Calculated properties

We ran r²SCAN on titanium substituting for aluminum at the Σ7 (321)[$\bar{1}$11] symmetric tilt grain boundary in CsCl-type NiAl (solute at the most compressed Al site of the GB, 1 atom per 0.92 nm²) (remark: not checked against measurements) and found that its impurity segregation energy with respect to a substitutional lattice site in bulk NiAl (negative if bound) is 0.35 eV.